Crystal	Space group	Method	Reflectivity for light of wavelength 450 nm [%]	Reflectivity for light of wavelength 550 nm [%]	Reflectivity for light of wavelength 633 nm [%]	Reflectivity for light of wavelength 650 nm [%]
rhombohedral Ag-Au-Zn-Al compound AgAu4Zn2Al	R-3m, No. 166	DFT (r2SCAN)	75	71	72	73